Q: What does scalar-relativistic r²SCAN give for a pair of neutral Sc and Ag atoms in vacuum (μ < 0 if Ag is δ−, lowest-energy electronic solution found)?
A: The electric dipole moment at an internuclear distance of 0.6 Å is -4.10 D, the electric dipole moment at an internuclear distance of 0.7 Å is -3.07 D, the electric dipole moment at an internuclear distance of 0.8 Å is -3.13 D, the electric dipole moment at an internuclear distance of 0.9 Å is -3.76 D, the electric dipole moment at an internuclear distance of 1 Å is -4.47 D and the electric dipole moment at an internuclear distance of 1.1 Å is -5.00 D.

Task: estimate the DFT (r2SCAN) result for H_i in a melt-quenched a-InGaZnO4 model, dT/dt = -3 K/ps during the quench (168-atom model no. 6) (remark: a learned potential made the glass; the activation energy is too high, to judge by measurements).
Answer: Em (long-range, from the deepest site), q = +1 1.55 eV

Task: estimate the ωB97M-V/SMD//B3LYP-D4 with no outer waters result for [Ca(HPO4)(H2O)7]⁰(aq) (dodecahedral, singlet, ligand bound by 1 phosphoryl O, protonated at phosphoryl O; ligand, in any protonation state: phosphate).
Answer: IAO net charge q(Ca) 1.75 e, IAO charge on the HPO4 ligand -1.67 e, mean IAO charge of the aqua ligands -0.01 e and intrinsic atomic orbital (IAO) charge of the most positive hydrogen 0.425 e

Q: What does RPBE on rescaled rev-vdW-DF2 geometries give for a single C-for-Al substitution in the surface plane of Al3Sc(111) with mixed Al/Sc termination (off-site relaxation of C) (remark: the same calculation in rev-vdW-DF2 missed its lab check on pure metals; run without spin, though it may be magnetic)?
A: The substitution energy E_subst with CH4 gas minus 2 H2 as the C source and solid Al as the Al sink is 2.97 eV and the solute segregation energy (zero at the corresponding site 4.9 Å deep, negative where this site is more stable) is -0.59 eV.